First-principles data

Formula, Symmetry, Theory, Density of states within about 0.2 eV of the Fermi level [states/eV per atom]
Zn₄ZrY, F-43m, r²SCAN, 1.114